First-principles data

| compound | symmetry | case | functional | remark | result |
|---|---|---|---|---|---|
| β-Ga2O3 | C2/m | Ca_Ga, on the Ga site with 6 O neighbours at a mean 2.00 Å, net spin 2 μB at charge +1 and 1 μB at charge 0, in a metastable form at charge 0 | HISS | the host also self-traps holes; such values missed their lab check | vertical absorption energy for exciting a valence band electron to the defect at charge +1 2.56 eV |
| rutile TiO2 | - | Hg_Ti, net spin 0 μB at charge 0 and 1 μB at charge -1, in a metastable form at charge -1 | DD-r2SCAN | one charge is never the lowest (negative U); depends on the cell's size; such values missed their lab check | vertical optical ionization energy, electron to the conduction band, initial charge state -1 1.12 eV |
| HfZrO4 | Pc | Al on Zr's site next to interstitial H, net spin 1 μB at charge -1 and 0 μB at charge -2, in a metastable form at charge -2 | HISS | one charge is never the lowest (negative U); such values missed their lab check | vertical optical ionization energy, electron to the conduction band, initial charge state -2 1.23 eV |
| monoclinic HfO2 | P2_1/c | Si_Hf–Si_Hf, net spin 0 μB at charge 0 and 1 μB at charge -1 | DD-r2SCAN | one charge is never the lowest (negative U); such values missed their lab check | vertical optical ionization energy, electron to the conduction band, initial charge state -1 3.88 eV |
| beta-Si3N4 | P6_3/m | Al_Si–H_i, net spin 0 μB at charge 0 and 1 μB at charge -1, in a metastable form at charge -1 | DD-r2SCAN | one charge is never the lowest (negative U); such values missed their lab check | vertical optical ionization energy, electron to the conduction band, initial charge state -1 2.64 eV; Eem^vert (h⁺ capture, initial q = -1) 4.31 eV |
| alpha-quartz SiO2 | P3_221 | Ge_Si–Zr_Si, net spin 0 μB at charge 0 and 1 μB at charge -1 | DD-r2SCAN | the same atoms are lower as another defect; the pair isn't bound at some charges; such values missed their lab check | vertical optical ionization energy, electron to the conduction band, initial charge state -1 5.35 eV; Eem^vert (h⁺ capture, initial q = -1) 5.23 eV |
| bixbyite In2O3 | Ia-3 | N on O's site, net spin 1 μB at charge 0 and 0 μB at charge -1 | HSE | such energies were too low in their lab check | vertical optical ionization energy, electron to the conduction band, initial charge state -1 1.60 eV |
| α-Al2O3 | R-3c | Ga_Al–V_O, net spin 1 μB at charge -1 and 0 μB at charge -2 | r²SCAN | a lower electronic state was found; such energies were too low in their lab check | vertical optical ionization energy, electron to the conduction band, initial charge state -2 2.04 eV; Eem^vert (h⁺ capture, initial q = -2) 5.11 eV |
| wurtzite AlN | P63mc | interstitial Al, net spin 0 μB at charge +1 and 1 μB at charge 0 | HSE | such energies were too low in their lab check | vertical optical ionization energy, electron to the conduction band, initial charge state 0 1.53 eV; Eem^vert (h⁺ capture, initial q = 0) 4.06 eV |